Computed values

With r²SCAN, we obtain for orthorhombic LiMgTaO4 [Cmcm] a heat of formation of -2.86 eV/atom.

Calculations on hexagonal Ca (calcium) [P6/mmm] with r²SCAN yield a heat of formation of 0.05 eV/atom.